## Ga2AlBP3Sb (P3m1), 2 + 2 superlattice
GGA-PBEsol results
ΔE_f: -0.06 eV/atom

## TiPtIn (P63/mmc, no. 194)
PBEsol+DMFT results
largest persistent d-electron local moment in the paramagnet: 0.314 Bohr magnetons
highest instantaneous on-site magnetic moment of the d electrons: 1.662 Bohr magnetons
m*/m_band: 1.259

## HfVS4 (P-3m1, no. 164)
r²SCAN+rVV10 results
calculated energy gap: 0.00 eV

## Y10CP (R-3m, no. 166), SL with (m, n) = (1, 1)
GGA-PBEsol results
calculated energy gap: 0.00 eV

## WPtCu (P4/nmm, no. 129)
MACE-MPA-0 (machine-learned potential) results
Voigt–Reuss–Hill shear modulus: 74.64 GPa
E_VRH: 198.9 GPa
elastic constant C11: 369.4 GPa
elastic constant C12: 151.1 GPa
elastic constant C13: 142.2 GPa
elastic constant C33: 228.5 GPa

## LiMgYAg (F-43m, no. 216), SL with (m, n) = (1, 1)
GGA-PBEsol results
density of electronic states g(E) within roughly 0.4 eV on either side of the Fermi level: 0.829 states/eV per atom

## Cu6SiGe (P21/m, no. 11), SL with (m, n) = (2, 2)
PET-MAD-S 1.6 (machine-learned potential) results
B_0: 132 GPa

## CaCoSn (P4/nmm, no. 129)
MACE-MPA-0 (machine-learned potential) results
atomic volume: 22.4 A^3/atom

## LaLuO3 (P2/c, no. 13), SL with (m, n) = (2, 2)
HSE results
hole effective mass (harmonic mean over directions): 1.168 m_0

## LiCuSiS3 (P1, no. 1), SL with (m, n) = (1, 1)
r²SCAN results
remark: doubtful
conduction-band effective mass: 0.32 m_0

## Pb4SSeTe2 (R-3m, no. 166)
PET-MAD-S 1.6 (machine-learned potential) results
B_0: 45 GPa

## Hf4InGaC2 (R-3m, no. 166), SL with (m, n) = (1, 1)
r²SCAN results
ΔE_f: -0.83 eV/atom